When the reaction O-Mn(iPr-amd)* + H2S → O-Mn(SH)* + HiPr-amd (co-reactant's ligand exchange; following O-H* + Mn(iPr-amd)2 → O-Mn(iPr-amd)* + HiPr-amd; the grafted Mn is bonded to one O and one OH of the surface; iPr-amd = N,N'-diisopropylacetamidinato) on α-cristobalite SiO2(101) with 4.9 single silanols per nm² (1.63 nm² cell) is calculated with HSE06-D3(BJ)//r²SCAN+rVV10 (remark: not checked against measurements), the adsorption energy before reaction (negative if bound) is -0.47 eV, the energy of the separated products relative to the separated reactants is 0.36 eV, the reaction energy ΔE, separated reactants → separated products, at the most favorable site found is 0.15 eV, the E_rxn with the gaseous product still adsorbed, relative to the separated reactants is -1.55 eV and the energy required to desorb the gaseous product is 1.91 eV.
When the etch step CH3Cl(g) → CH3 (on 1 Si) + Cl (on 1 Si) (CH3Cl breaking its C-Cl bond) on clean Si(111) (2×2) surface with adatoms and rest atoms (1.54 nm² surface cell) is calculated with RPBE//r²SCAN+rVV10 (remark: not checked against measurements), the adsorption energy before reaction (negative if bound) is 0.12 eV and the reaction energy from the separated reactants to the product is -2.76 eV.
We ran r²SCAN+rVV10 on the reaction N-H* + Ni(iPr-amd)2 → N-Ni(iPr-amd)* + HiPr-amd (first ligand exchange; iPr-amd = N,N'-diisopropylacetamidinato) on β-Si3N4(0001) surface with 6.0 NH2/nm² and 6.0 NH/nm² (1.50 nm² surface cell) (remark: not checked against measurements) and found that its adsorption energy before reaction (negative if bound) is -1.07 eV, its energy of the separated products relative to the separated reactants is 0.76 eV, its reaction energy ΔE, separated reactants → separated products, at the most favorable site found is -0.17 eV, its E_rxn with the gaseous product still adsorbed, relative to the separated reactants is -0.51 eV and its energy required to desorb the gaseous product is 1.26 eV.
We ran HSE06-D3(BJ)//r²SCAN+rVV10 on the etch step (*Ge)GeF3 + H2O(g) → *GeH + GeF3(OH)(g) (H2O breaking the last Ge-Ge back bond; once the site has reacted with 2 HF) on hydrogen-terminated germanium (111) with one Ge-H bond per top-layer atom (1.25 nm² surface cell) (remark: not checked against measurements) and found that its reactant adsorption energy (negative if bound) is -0.29 eV.